DFT results

| compound | symmetry | case | method | remark | result | measured |
|---|---|---|---|---|---|---|
| HfCl2Br2 | P2/c, No. 13 | vanadium incorporated on the Hf sublattice, 1 in 6 | rVV10 | - | ΔE_sub 3.28 eV | - |
| Pd8Au3 | C2/m | - | GAM | - | average DOS within approximately ±0.4 eV of the Fermi level 1.480 states/eV per atom | - |
| CuScBaSe3 | P2_1/m, No. 11 | - | PET-MAD-S 1.6 (machine-learned potential) | - | isotropic shear modulus μ (Hill approximation) 28.78 GPa; isotropic Young's modulus in the Voigt–Reuss–Hill (VRH) scheme 72.00 GPa; Hill-averaged Poisson ratio 0.251; aggregate compressional wave velocity VP 4.040 km/s; transverse sound velocity vt of the polycrystalline aggregate 2.329 km/s; elastic-constant Debye temperature TD 262.7 K | - |
| Pt3CoCa2Si4 | P-4m2, No. 115 | neutral Ca interstitial (Ca_i), 30-atom cell | LDA | - | average DOS within approximately ±0.4 eV of the Fermi level 0.461 states/eV per atom; maximum spin magnetic moment on a single atom 0.002 μ_B | - |
| Zn5PtY2 | P2_1/m, No. 11 | neutral antisite Pt on the Zn sublattice (Pt_Zn) (9-fold site), 32-atom cell, from the pure elements | GGA-PBEsol | - | defect formation enthalpy ΔHf -0.93 eV | - |
| Ag2GeSbS4 | Pmn2_1, No. 31 | Bi incorporated on the Sb sublattice (Bi_Sb), 1 in 4 | r²SCAN | - | average DOS within approximately ±0.4 eV of the Fermi level 0.124 states/eV per atom | - |
| GaAl2Zn3Au6Sr3 | F222, No. 22 | - | GGA-PBEsol | - | average DOS within approximately ±0.4 eV of the Fermi level 0.463 states/eV per atom; ΔH_mix relative to SrAu2ZnGa (I-4m2) and SrAu2ZnAl (I-4m2) -0.913 meV/atom | - |
| Mg2Ir5ZnB2 | P4/mbm | neutral B-on-Mg antisite, 40-atom cell | GGA-PBEsol | - | average DOS within approximately ±0.4 eV of the Fermi level 0.368 states/eV per atom | - |
| SnGe6Si | Amm2, No. 38 | neutral antisite Ge on the Sn sublattice (Ge_Sn), 32-atom cell, from the pure elements | HSE | doubtful: it includes the strain energy of another functional's geometry | defect formation enthalpy ΔHf -0.36 eV | - |
| HfS3 | P2_1/m, No. 11 | - | r2SCAN+rVV10 | - | computed largest spacing between adjacent energy levels near the Fermi level 1.422 eV; computed HOMO-LUMO gap 1.422 eV | optical gap = 2.8 eV (ZrSe3 type, optical absorption) |
| InSbTe2(10-10) | R-3m, No. 166 | 7.7 Å film | WC | doubtful: it includes the strain energy of another functional's geometry | surface energy 0.42 J/m^2 | - |
| Ti2PdSi2 | C2/m | neutral Pd-on-Ti antisite (site 1 of 2), 30-atom cell, from the pure elements | BEEF-vdW | doubtful: it includes the strain energy of another functional's geometry | defect formation enthalpy ΔHf 0.76 eV | - |